Simulation summary

Within r2SCAN meta-GGA, NiSnP in P2₁/c is found to have a ρλ figure of merit along the worst transport axis of 78.5 ×10⁻¹⁶ Ω m².

C10H28Co2N2O18 in P-1 was studied in HSE06 hybrid DFT, where its calculated energy gap equals 4.95 eV.

Within r2SCAN meta-GGA, NpCm2N4 in Pbam is found to have a total magnetization of 15 μB per formula unit and a net magnetization of 1.69 T.

NiInO₃ in Pnma was studied in r2SCAN+U, where its mean Bader basin volume V_Bader of Ni equals 7.4 Å3, its mean Bader basin volume V_Bader of In equals 11.2 Å3 and its mean Bader basin volume V_Bader of O equals 10.7 Å3.